- 4H-SiC (No. 186), vacancy–N defect pair (Va_Si–N_C), 4H polytype, charge 0, spin 3/2, on the hexagonal site of C and the quasi-cubic site of Si, about Cs symmetry: DD-PBE0 on HSE06 geometries (remark: such values missed their lab check; a state with opposed spins is lower; not HSE06's ground state; not corrected for spin contamination; values under 150 MHz may be the supercell's) spin-spin contribution to the zero-field splitting D 1263 MHz, absolute value of the rhombic ZFS parameter E (spin-spin part) 37 MHz
- α-quartz SiO2 (P3221), interstitial O next to interstitial O, charge 0, spin 1, about C1 symmetry: hybrid DFT (HSE06) (remark: such values missed their lab check; not corrected for spin contamination; values under 150 MHz may be the supercell's) spin-spin contribution to the zero-field splitting D 57814 MHz, absolute value of the rhombic ZFS parameter E (spin-spin part) 72 MHz
- C (Fd-3m), vacancy of C next to interstitial H, charge -1, spin 1, about C3v symmetry: hybrid DFT (HSE06) (remark: such values missed their lab check; not corrected for spin contamination) spin-spin contribution to the zero-field splitting D 3197 MHz, absolute value of the rhombic ZFS parameter E (spin-spin part) 0.00 MHz
- ZB InP, vacant In site, charge -1, spin 1, about C2v symmetry: PBEsol on HSE06 geometries (remark: such values missed their lab check; a lower, rearranged state exists; the ground state is unsure; not corrected for spin contamination; values under 150 MHz may be the supercell's) spin-spin contribution to the zero-field splitting D -640 MHz, absolute value of the rhombic ZFS parameter E (spin-spin part) 132 MHz
- BN (No. 216), vacant B site, charge 0, spin 3/2, about Td symmetry: hybrid DFT (HSE06) (remark: such values missed their lab check; not corrected for spin contamination; values under 150 MHz may be the supercell's) spin-spin contribution to the zero-field splitting D -1 MHz, absolute value of the rhombic ZFS parameter E (spin-spin part) 0.00 MHz
- wurtzite AlN (No. 186), N-on-Al antisite defect, charge -2, spin 1, about Cs symmetry: r2SCAN on HSE06 geometries (remark: such values missed their lab check; not corrected for spin contamination; values under 150 MHz may be the supercell's) spin-spin contribution to the zero-field splitting D 36241 MHz, absolute value of the rhombic ZFS parameter E (spin-spin part) 17 MHz
- HfSiO4 (I41/amd), vacancy of Si, charge 0, spin 1, about C1 symmetry: DD-PBE0 on HSE06 geometries (remark: such values missed their lab check; a lower, rearranged state exists; the state is in doubt; not corrected for spin contamination) spin-spin contribution to the zero-field splitting D 55903 MHz, absolute value of the rhombic ZFS parameter E (spin-spin part) 301 MHz
- zinc-blende GaP (F-43m), vacancy of Ga next to a vacancy of P, charge +2, spin 1, about Cs symmetry: r2SCAN on HSE06 geometries (remark: such values missed their lab check; not corrected for spin contamination; values under 150 MHz may be the supercell's) spin-spin contribution to the zero-field splitting D 781 MHz, absolute value of the rhombic ZFS parameter E (spin-spin part) 102 MHz
- diamond cubic Si, vacancy–Ga defect pair (Va_Si–Ga_Si), charge -1, spin 1, about C3v symmetry: hybrid DFT (HSE06) (remark: such values missed their lab check; not corrected for spin contamination) spin-spin contribution to the zero-field splitting D 787 MHz, absolute value of the rhombic ZFS parameter E (spin-spin part) 0.00 MHz
- α-quartz GeO₂, N on the O site, charge +1, spin 1, about C1 symmetry: hybrid DFT (HSE06) (remark: such values missed their lab check; a lower, rearranged state exists; not corrected for spin contamination) spin-spin contribution to the zero-field splitting D 51995 MHz, absolute value of the rhombic ZFS parameter E (spin-spin part) 229 MHz